Simulation summary

1. Mg3BN3 [P63/mmc], -3% biaxial strain in the (0001) plane: PET-OMat-S (machine-learned potential) energy relative to the unstrained structure 15.88 meV per atom, mean in-plane normal stress in the tension-positive convention -7.122 GPa
2. BeCN2 [I-4m2], under uniaxial strain of +2% in the [001] direction, other dimensions fixed: PBEsol energy relative to the unstrained structure 5.161 meV per atom, σ (uniaxial, tension positive) 9.019 GPa